With transition-state theory on HSE06-D3(BJ)//r²SCAN+rVV10, we obtain for the reaction Hf(NMe2)4 → HfC8H24N4(H)* (in which the surface's O-H bond parts, with what it took from the surface in brackets; Hf(NMe2)4 = tetrakis(dimethylamido)hafnium) at a full inhibitor layer of (diethylamino)trimethylsilane (bound by SiMe3(NEt2) + H* → SiC3H9* + C4H11N; 2.5 per nm²) on a-HfO$_2$ (6.7 OH/nm²) (A = 1.19 nm², P = 10 Pa) (remark: not checked against measurements; a product has no bond to the surface, and might desorb; one patch of a glass that a learned potential made; the product can fall back, so it assumes a further step that takes 1 s; with estimated vibrations) a base-10 logarithm of the per-site net rate in s⁻¹ at 150 °C, assuming no competing reactions of -13.1, a base-10 logarithm of the per-site net rate in s⁻¹ at 250 °C, assuming no competing reactions of -14.6 and a base-10 logarithm of the per-site net rate in s⁻¹ at 350 °C, assuming no competing reactions of -15.6.

Calculations on *CCHCHCHCHO + *O → *CCHCHCHCO + *OH on Ni(111) with harmonic transition-state theory on rev-vdW-DF2 (remark: this method missed its lab check on barriers) yield a log10(k$_f$/s⁻¹) at 200 °C, per site at unit coverages of -0.7, a log10(k$_f$/s⁻¹) at 300 °C, per site at unit coverages of 1.8, a log10(k$_f$/s⁻¹) at 400 °C, per site at unit coverages of 3.6 and a log10 of the reverse rate constant in s⁻¹ at 300 °C, per site at unit coverages of 0.3.

Calculations on the elementary step cyclo[CH(SiH$_3$)CHCHCHCH]* → c-C5H5* + SiH$_3$* on the nickel-terminated δ-Ni$_2$Si(100) surface (cell with b < a < c) with r²SCAN+rVV10//rev-vdW-DF2 (remark: not checked against measurements) yield a ΔE of reaction with adsorbates at infinite separation of -0.36 eV.

Calculations on the reaction PH3(g) → PH2* + H* (dissociative adsorption) at the two atoms of one dimer (bare Si and bare Si) on clean Si(001)-(2×1) surface with a nearby Sb atom in the nearest equivalent top site without a bond to the reaction site (2.36 nm² simulation cell) with r²SCAN+rVV10 (remark: this method missed its lab check on barriers; the adsorbed state is at another site) yield an E$_a$ (relative to the adsorbed state) of 0.73 eV.

With ωB97M-V/SMD//B3LYP-D4, we obtain for the hydrolysis of the Si-Si bond in SiH(SiH$_3$)$_2$-SiH$_3$ (a cluster model of silicon) in aqueous solution (direct mechanism in pure water, no adduct, 3 extra explicit H2O) (remark: this method missed its lab check) a Gibbs free energy of association of the separated reactants into the reactant complex at 25 °C of 21.8 kJ mol⁻¹, a ΔG(TS1) vs. separated reactants (Si-O forms, Si-Si breaks, H transfer, 25 °C) of 141.2 kJ mol⁻¹, a Gibbs free energy of the intermediate (bond cleaved, new group on the central atom) relative to the separated reactants at 25 °C of 131.1 kJ mol⁻¹ and a ΔG$_{PC}$ relative to isolated reactants (T = 25 °C) of -32.4 kJ mol⁻¹.

With HSE06 on r²SCAN geometries, we obtain for a Zn atom (bonded to 4 O at 1.88 to 1.99 Å) in amorphous In-Ga-Zn-O (In:Ga:Zn = 1:1:2) (quenched sample no. 6, free of defects) (remark: such values missed their lab check; a learned potential made the glass; the sign means little, as η is near 1) a C_Q (e²qQ/h) of ⁶⁷Zn of -20.4 MHz.

With DFT-PBEsol, we obtain for C interstitial at the asymmetric Σ75 (3 -4 0)/(2 -11 10) grain boundary in fcc Rh (misorientation 52.2°) (site no. 128 of 141 in order of increasing energy from a machine-learning potential, 0.92 solutes per nm²) (remark: not checked against measurements) a segregation energy E$_{seg}$, referenced to the lowest-energy site in bulk Rh (negative means segregation is favorable) of 0.95 eV.

Calculations on the reaction Al(OCH3)* + F* + Si(CH3)3(OCH3)(g) → Al(OCH3)2* + SiF(CH3)3(g) at a top Al atom (originally bonded to 2 O and 2 F) on am-Al$_2$O$_3$ with 7.2 F per nm² of surface (in-plane supercell area: 1.11 nm2) with r²SCAN+rVV10 (remark: not checked against measurements; one patch of a glass that a learned potential made; the surface is metastable, as it has a lower form) yield a reaction energy of the ligand uptake step of 0.03 eV.

With RPBE//r²SCAN+rVV10, we obtain for a neutral Sn atom on Si's site in hydrogen-covered 4H-SiC(0001) (0.98 nm² simulation cell) (remark: r2SCAN+rVV10 missed its lab check) a segregation energy from the fifth atomic layer to the top atomic layer (negative if favourable) of -0.63 eV and a total-energy difference E$_3$ − E$_5$ for segregation from the fifth to the third atomic layer of -0.17 eV.

Calculations on the aqueous cleavage of the Si-N bond of Si(NH2)2F-NHSiH3 (a cluster model of silicon nitride) by water (helped by H2SO4) (3 further explicit waters, etchant at 1 mol/L, its parts already together, an alternative to the lowest path found, associative path) with PBE0-D3(BJ)/SMD//B3LYP-D4 (remark: this method missed its lab check; ωB97M-V's Si-N barriers are far below those from measured etch rates) yield a Gibbs free energy of activation ΔG‡ at 25 °C for the greatest climb from the reactants or any previously reached minimum of 72.3 kJ mol⁻¹.

With rev-vdW-DF2//r²SCAN+rVV10, we obtain for the etch step (*O)Si(OH)3 + H2O(g) → *OH + Si(OH)4(g) (H2O breaking the last Si-O back bond, with a neighbouring group of the surface as the proton's relay; once the site has reacted with 1 H2O) on α-quartz SiO$_2$(0001) with a geminal silanol density of 9.7 nm⁻² (lateral cell size: 1.44 nm²) (remark: not checked against measurements) a ΔE$_{ads}$ prior to reaction (< 0 when bound) of -0.65 eV, an energy of the separated products relative to the separated reactants of 0.77 eV, a reaction energy ΔE$_r$ (free reactants to adsorbed products, desorption excluded) of -0.26 eV and an E$_{des}$ of the gaseous product of 1.03 eV.

With RPBE//rev-vdW-DF2, we obtain for cyclo[CCHCH(O)CH$_2$CH$_2$CH]* + * → cyclo[CCCH$_2$CH$_2$CH(O)CH]* + H* over W(110) a reaction barrier measured from the adsorbed reactant of 0.35 eV.

Calculations on the gas-phase dissociative electron attachment e⁻ + Zn(NEt2)2 → Zn(NEt2)⁻ + NEt2 with B2GP-PLYP-D3(BJ)//ωB97X-D3(BJ) (remark: not checked against measurements) yield a thermochemical threshold at 0 K of 1.89 eV.

With DFT-HSE06, we obtain for interstitial Mo in CaF2 (Fm-3m) (remark: this charge state isn't settled) a d$_{min}$(Mo–F), q = -1 of 2.26 Å and a d$_{min}$(Mo–F), q = -2 of 2.29 Å.

With ωB97X-D3(BJ), we obtain for the gas-phase reaction Al(CH3)3 + Si(OH)(OSiH3)3 → Al(CH3)2(OH) + Si(CH3)(OSiH3)3 (second reactant: a molecular model of a lone silanol; surface modeled: silica) a reaction entropy change ΔS at 298 K and a pressure of 1 bar of -17.7 J/(mol K) and a ΔZPE of reaction of 4.8 kJ mol⁻¹.

With rev-vdW-DF2, we obtain for the reaction TiBr$_2$* + H* → TiBr* + HBr* on Si-terminated C54-TiSi$_2$(111) (remark: this method puts whole depositions too far uphill) a ΔE of reaction with adsorbates at infinite separation of 1.35 eV.

With r²SCAN+rVV10//rev-vdW-DF2, we obtain for an adlayer of atomic F on N-terminated ε-TaN(10-11) (1.12 nm² cell) (remark: not checked against measurements; the surface itself rearranges; at best metastable in rev-vdW-DF2; lies above a mixture of thinner and denser layers in rev-vdW-DF2) a mean energy of formation per adsorbate from F$_2$(g) at 16.1 per nm² of -4.23 eV.

With DFT-PBEsol, we obtain for the tetragonal P42/nmc phase of HfO$_2$ with Al (12.5% of cation sites) and Ge (6.25% of cation sites), charge-balanced by vacancies on 3.12% of the O sublattice (0 GPa, Hf$_{26}$Al$_4$Ge$_2$O$_{62}$ quasirandom supercell, single configuration) (remark: not checked against measurements; the tetragonal cell is distorted, and is tetragonal only on average) a tr(ε$_∞$)/3 of 4.84.

With transition-state theory on HSE06-D3(BJ)//r²SCAN+rVV10 with a CCSD(T) cluster correction, we obtain for the etch step (*C)3Si(OH) + HF(g) + H2O(g) → (*C)3SiF + H2O(g) + H2O(g) (HF replacing OH, with H2O as the proton's relay) on 4H-SiC(0001) surface with each topmost Si atom capped by one OH (lateral cell size: 0.98 nm²) (remark: r2SCAN+rVV10 missed its lab check on barriers; on the hexagonally stacked one of this polytype's two terraces) a log10 of the forward rate constant (s⁻¹) at 25 °C, starting from the adsorbed reactant of -17.7, a log10 of the forward rate constant (s⁻¹) at 250 °C, starting from the adsorbed reactant of -5.5 and a log10 of the forward rate constant (s⁻¹) at 600 °C, starting from the adsorbed reactant of 0.8.

With HSE06 on r²SCAN geometries, we obtain for an O atom (bonded to 3 In and 1 Ga; to 4 In without the defect; 3.76 Å from the defect) at interstitial H (charge -1; as a hydroxyl; nearest metals In at 2.7 Å, In at 2.8 Å, In at 2.9 Å, In at 3.0 Å and Zn at 3.1 Å) in amorphous In-Ga-Zn-O (In:Ga:Zn = 3:1:1) (remark: such values missed their lab check; a learned potential made the glass; metals trap two of the electrons, and in HSE06 such forms are almost never as stable as charge +1; includes a lasting rearrangement of the glass) a ¹⁷O C_Q of 5.04 MHz.

With DFT-r2SCAN, we obtain for yttrium replacing zinc in wurtzite zinc monoxide (charge state +1) (remark: such values missed their lab check) an average change in oxygen 1s binding energy from its perfect-crystal value for 3 atoms 2.1 Å from the defect center (initial-state approximation) of 0.43 eV, a ΔE$_B$(O 1s) w.r.t. perfect bulk (initial-state approx., 1 atom, 2.2 Å from defect center) of 0.50 eV and a ΔE$_B$(O 1s) w.r.t. perfect bulk (initial-state approx., 1 atom, 3.0 Å from defect center) of 0.68 eV.

With PBE0-D3(BJ)//ωB97X-D3(BJ), we obtain for the gas-phase dissociative electron attachment e⁻ + MoCl(NMe2) → Mo(NMe2)⁻ + Cl (remark: not checked against measurements) a thermochemical threshold at 0 K of 4.15 eV.

Calculations on a surface Ru atom (bonded to 2 H and 9 Ru, and to O of the adsorbate; level with the adsorbate-free surface's top heavy atom; one of 3 alike) beside reacted HCHO (turned into CH3O (with H from the slab, on Ru)) on Ru(0001), with a full layer of H in fcc hollows (coverage 0.99 per nm²) with PBEsol ΔSCF on r²SCAN+rVV10 geometries (remark: other products may be lower) yield an E$_B$(Ru 3d5/2) (E$_F$ = 0, calibrated to one experimental line) of 279.98 eV and a ΔBE(Ru 3d5/2) vs. the substrate peak of -0.01 eV.

Calculations on the isolated neutral Ga–I diatomic system (lowest-energy state found, with respect to the isolated atoms) with scalar-relativistic ωB97M-V (remark: not checked against measurements) yield a potential energy of interaction with the atoms 2.2 Å apart of -2.746 eV.